First-principles data

## Li3N (P6/mmm)
HSE06 hybrid DFT results
calculated bandgap energy: 2.00 eV
experiment: band gap = 2.2 eV (300 K)

## tetragonal GeN<sub>2</sub>Zn (I-42d)
HSE06 hybrid DFT results
calculated E<sub>g</sub> (direct): 2.96 eV
experiment: GeN2Zn (Pna21): band gap = 3.2 eV

## Fe7Ni5 (P4/mmm)
r2SCAN meta-GGA results
elastic shear modulus: 58 GPa
Young's modulus of elasticity: 159 GPa

## monoclinic CsCu<sub>2</sub>Sb<sub>2</sub> (C2/m), without spin polarization
r2SCAN meta-GGA results
calculated bandgap energy: 0.00 eV

## tetragonal GdO<sub>4</sub>V<sub>2</sub> (I4<sub>1</sub>/amd)
HSE06 hybrid DFT results
volume: 11.5 A^3/atom

## CuSbSe (Pmn21), (110) surface
r²SCAN+rVV10 results
specific surface energy: 0.44 J m-2

## tetragonal AsCuSiZr (P4/nmm)
r2SCAN meta-GGA results
calculated bandgap energy: 0.00 eV

## LiIr3 (P63/mmc)
r2SCAN meta-GGA results
remark: the magnetic order is undecided
largest atomic magnetic moment: 0.38 μ_B
saturation magnetic polarisation J<sub>s</sub>: 0.26 T
abs((N_↑ − N_↓)/(N_↑ + N_↓)) at E<sub>F</sub>: 31 %
energy change from FM to the most stable non-FM ordering: 4 meV per magnetic atom